Computed values

wurtzite GaN (0001) slab model (space group P63mc, 6 cation layers, no substrate), cell: 2×2, cell area: 35 Å², adsorbates per cell: 3 × (Cl⁻ on positive face + H⁺ on negative face) by r2SCAN+rVV10 (remark: not checked against measurements) -> mean bond length of N bound to 3 cations (at the polarization's negative face) 1.88 Å, mean Bader charge of N bound to 3 cations (at the polarization's negative face) -1.60 e, mean bond length of NH bound to 3 cations (at the polarization's negative face) 1.96 Å, mean Bader charge of NH bound to 3 cations (at the polarization's negative face) -1.10 e
wurtzite AlN (10-10) slab model (space group P63mc, 7 cation layers, no substrate), clean slab by r2SCAN+rVV10 (remark: not checked against measurements) -> mean bond length of N bound to 3 cations (at the surface) 1.80 Å, mean Bader charge of N bound to 3 cations (at the surface) -2.33 e, mean bond length of N bound to 4 cations (at the surface) 1.88 Å, mean Bader charge of N bound to 4 cations (at the surface) -2.43 e